{"compound": "bare Cu(111) surface", "system": "In atom (in C2H6In; bonded to 2 C, and to 3 Cu of the surface) of the adsorbed product of the step InMe3 → InMe2* + Me*, adsorbed at a surface density of 1.14 × 10¹⁴ per cm²", "method": "PBEsol ΔSCF on r²SCAN+rVV10 geometries", "remark": "its lab check passed, but had no case like this; its calibration, in a metal, may not carry over; the product may have lower forms", "core-level In 3d5/2 binding energy (from the Fermi level, calibrated to one measured line) [eV]": 443.71}